| crystal | symmetry | case | method | remark | result |
|---|---|---|---|---|---|
| HfS2Se6Sn3 | P3m1 | - | DFT-LDA | doubtful: it includes the strain energy of another functional's geometry | ΔH_f -0.64 eV atom⁻¹ |
| zirconium titanate | P-4m2 | on the lattice of GeTiO4 | GGA-PBE | doubtful | conduction-band effective mass 1.12 m_0 |